{"compound": "(101)-oriented α-cristobalite SiO2 with a single-silanol surface concentration of 4.9 × 10¹⁴ cm⁻²", "system": "V atom (in Cl2HOV; bonded to O and 2 Cl, and to O of the surface) of the adsorbed product of the step O-VCl3* + H2O → O-VCl2(OH)* + HCl (earlier: VCl4 binds at O-H and loses Cl as HCl), coverage 0.61 × 10¹⁴ cm⁻²", "method": "PBEsol ΔSCF on r2SCAN+rVV10 geometries", "remark": "its lab check passed, but had no case like this; its calibration, in a metal, may not carry over; the product may have lower forms; less sure, as electrons probably drifted into a level that the hole pulls down; about the mean of a spin-split line; less sure for a transition metal in a compound", "V 2p3/2 binding energy (referenced to the vacuum level of the adsorbate-free surface, calibrated to one measured line) [eV]": 522.00}